Q: What does DFT-r2SCAN give for Zn and Ti co-doped wurtzite GaN (12.5% and 12.5% of cation sites, respectively) (0 GPa, Ga$_{36}$Zn$_{6}$Ti$_{6}$N$_{48}$ quasirandom supercell, single configuration) (remark: not checked against measurements)?
A: The kt² is 2.1 %.

Task: estimate the harmonic transition-state theory on RPBE//rev-vdW-DF2 result for decomposition of surface-bound cyclo[CH(SiI)CHCHCHCH] to surface cyclopentadienyl and surface SiI on CoSi(100) terminated by both Co and Si.
Answer: lg(k$_{fwd}$/s⁻¹) at 200 °C 7.0, lg(k$_{fwd}$/s⁻¹) at 300 °C 8.3, lg(k$_{fwd}$/s⁻¹) at 400 °C 9.2 and common logarithm of the rate constant of the back reaction in s⁻¹ per site, at 300 °C and unit coverages 6.6

Task: estimate the DFT-PBEsol result for Ge on Si's site in beta-Si3N4 [P63/m] (charge -2, Ge relaxed off the site, like an interstitial beside a vacancy) (remark: its small supercell probably lowers the symmetry).
Answer: interatomic distance between Ge and the closest of the nitrogen atoms neighboring it or its unrelaxed position 1.97 Å, radial force constant for the shortest Ge–N contact (counting N atoms neighbouring Ge or its unrelaxed site) 8.4 eV/Å², d(Ge–N) for the 2nd–3rd closest N neighboring Ge or its starting site 2.02 Å, k$_{stretch}$(Ge–N) for the 2nd–3rd nearest N neighbouring Ge or its starting site 6.3 eV/Å², Ge–N distance (4th nearest N among the neighbors of Ge and of its original site) 3.47 Å and Ge–N stretching force constant for the 4th nearest N among the neighbors of Ge and of its initial site -0.5 eV/Å²

Q: What does ωB97M-V//ωB97X-D3(BJ) give for gaseous Se(SiMe3)2 (name: bis(trimethylsilyl)selenium)?
A: The cation relaxation energy (E$_{relaxed}$ − E$_{neutral}$ geometry) is -0.39 eV.

Task: estimate the DFT-PBEsol result for W randomly substituted for Si in W$_{5}$Si$_{3}$ [I4/mcm, No. 140] (Si-site fraction 17%, overall site fraction 6.2/100).
Answer: ρ$_{calc}$ 15.5 g/cc and volume change relative to the perfect crystal with the same number of lattice sites (uncertainty at least 0.5 percentage points) 2.7 %

Q: What does r2SCAN+rVV10 give for initially clean AlN(10$\bar{1}$0) with 1.1 nm⁻² of N replaced, each by 3 Cl (surface area of 0.93 nm² per cell) (remark: from a provisional projection)?
A: The arithmetic mean of the Cl-Al ICOHP over added Cl atoms bonded to 1 Al is -7.37 eV and the mean ICOBI per Cl–Al bond, added Cl with 1 Al neighbors is 0.86.

Q: What does DFT-PBEsol give for Ti impurity at the (11$\bar{2}$2) symmetric tilt boundary with [1$\bar{1}$00] tilt axis in hexagonal close-packed Ru (solute coverage of one atom per 0.95 nm²) (remark: only its sign in r2SCAN was checked against measurements)?
A: The Rice-Wang ΔW$_{sep}$ per solute, most favorable free-surface site on either side of the fracture (< 0 embrittling) is -0.18 eV.

Task: estimate the r2SCAN-D4//ωB97X-D3(BJ) result for the process e⁻ + CoF(OH) → CoF + OH⁻ (dissociative attachment, gas phase) (remark: not checked against measurements; a ground state's spin is unsure).
Answer: thermochemical threshold E$_{th}$(0 K) 2.70 eV

Q: What does DFT-PBEsol give for the band of the Si-O stretch of OH bonded to Si (mixed with the motion of the slab's own bonds; the higher in wavenumber of 2 such; one mode per cell) at the reacting site before the step O-Hf(C5H5)(NMe2)2* → O-HfH(C5H5)(NMe2)* + MeN=CH2 (earlier: HfCp(NMe2)3 binds at O-H and loses NMe2 as HNMe2) on Q³ α-cristobalite SiO$_{2}$(101) surface (4.9 SiOH nm⁻²) (in-plane cell area of 1.6 nm²)?
A: The mean bond length ⟨r⟩ of the stretching bonds is 1.612 Å.

Q: What does r2SCAN+rVV10 give for an aluminum film strained to the in-plane lattice constant of bare ZrN(100)?
A: The in-plane biaxial strain relative to the film's own bulk fcc (100) (positive = tensile) is 14.7 % and the biaxial misfit strain relative to bcc (100) at equal atomic volume (tensile positive) is 2.2 %.

Task: estimate the RPBE on rescaled PBEsol geometries result for the B step (close-packed, with a triangular microfacet) on the (111) surface of NiSi2 (fluorite structure, unreconstructed, terrace ending in a whole Si-Ni-Si layer, one layer high, from the vicinal (331) surface with terraces 7.7 Å wide, lowest-energy edge termination in PBEsol at midway chemical potentials, whose least coordinated atom is Ni with 6 neighbours, stoichiometric) (remark: such dipoles came out smaller than the few measured ones).
Answer: step-induced dipole moment μ per edge repeat (μ > 0 lowers the work function) -0.094 D

Task: estimate the rev-vdW-DF2//r2SCAN+rVV10 result for dimethylbis(methylcyclopentadienyl)hafnium adsorbed on a full inhibitor layer of (dimethylamino)trimethylsilane (bound by SiMe3(NMe2) + H* → SiC3H9* + C2H7N; 2.5 per nm²), less one molecule per cell, on amorphous HfO$_{2}$ with 6.7×10¹⁴ OH/cm² (A = 1.19 nm² per cell) (remark: not checked against measurements; one patch of a glass that a learned potential made).
Answer: energy of molecular adsorption, with negative values meaning bound -0.89 eV

Q: What does DFT-PBEsol give for sigma-5 (310)[001] symmetric tilt grain boundary in fcc Ir with Co impurity (solute coverage of one atom per 0.94 nm²) (remark: only its sign in r2SCAN was checked against measurements)?
A: The Δ(2γ_int) per solute atom in the Rice-Wang model, solute in the as-cleaved position (negative = embrittling) is 0.36 eV.

Task: estimate the DFT-r2SCAN result for an H atom (neighbours Ga at 1.64 Å (which has 4 O), Zn at 1.76 Å (4 O); nearest O at 2.50 and 2.52 Å) at interstitial H (charge -1; as H on metal; nearest metals Ga at 1.6 Å, Zn at 1.8 Å, Ga at 3.0 Å, Ga at 3.3 Å and Zn at 3.4 Å) in amorphous In-Ga-Zn oxide (In:Ga:Zn = 1:3:2) (remark: such values missed their lab check, which had only other elements; a learned potential made the glass; usually not the lowest form at this charge).
Answer: ²H quadrupolar coupling constant (C_Q) 0.081 MHz and quadrupolar asymmetry parameter η$_{Q}$ 0.17

Q: What does r2SCAN+rVV10//rev-vdW-DF2 give for Cu(cyclo[CH2CH2CHCHCH2CHCHCH]) adsorbed on Al-terminated θ-CuAl2(001) (remark: the same calculation in rev-vdW-DF2 missed its lab check)?
A: The E$_{f}$ [reference phases: Cu(s), CH$_{4}$(g), H$_{2}$(g)] is 8.30 eV.

Q: What does r2SCAN+rVV10 give for Zr(NMe2)4 adsorbed on bare Si(100), with buckled dimers (p(2×2)) (molecularly adsorbed at 0.85 per nm²)?
A: The adsorption-induced deformation energy of the surface is 0.72 eV, the adsorbate strain energy (distortion/interaction analysis) is 2.83 eV, the interaction energy of adsorbate and substrate frozen in their adsorbed geometries is -7.96 eV and the nonlocal dispersion contribution to the adsorption energy is -0.86 eV.